Computed values

Q: What does PBE+rVV10L give for Al2InGaP3As (Cm) (remark: doubtful: it includes the strain energy of another functional's geometry)?
A: The formation energy referenced to the Cm phases of In3GaP3As and Al3GaP3As is 10.93 meV/atom.

Q: What does HSE06 give for the (11-20) surface of MgCd2O3 (P3m1) (8.7 Å film)?
A: The ionization energy is 6.39 eV.